Ba4SrO5 (space group I4/m) was studied in PBEsol, where its lowest optical phonon frequency at Γ (imaginary shown as negative) equals 52.55 cm-1, its ⟨ε_∞⟩ equals 4.226 and its polarization-averaged long-wavelength refractive index equals 2.056. intermetallic Ti5Ta4Co (space group P4/mmm, tetragonal) was studied in PET-OMat-S (machine-learned potential), where its lowest optical phonon frequency at Γ (imaginary shown as negative) equals 38.98 cm-1. As3 P1 Y4 (space group Pm-3m, cubic) was studied in PET-OMat-S (machine-learned potential), where its lowest optical phonon frequency at Γ (imaginary shown as negative) equals 94.20 cm-1. Within PET-OMat-S (machine-learned potential), intermetallic MgPdNiIn (space group F-43m, cubic) is found to have a lowest optical phonon frequency at Γ (imaginary shown as negative) of 108.0 cm-1. C2 Ge3 Sn3 (space group R3m, rhombohedral) was studied in PET-MAD-S 1.6 (machine-learned potential), where its lowest optical phonon frequency at Γ (imaginary shown as negative) equals -25.70 cm-1. Ge3 Se4 Sn3 Te2 (space group C2/m, monoclinic) was studied in PET-OMAD-S (machine-learned potential), where its lowest optical phonon frequency at Γ (imaginary shown as negative) equals -112.1 cm-1. intermetallic Hf2Zr4RuSn2 (space group Amm2, orthorhombic) was studied in r2SCAN, where its lowest optical phonon frequency at Γ (imaginary shown as negative) equals 72.70 cm-1. Within LDA, half-Heusler HfPtPb (space group F-43m, cubic) is found to have a lowest optical phonon frequency at Γ (imaginary shown as negative) of 134.3 cm-1.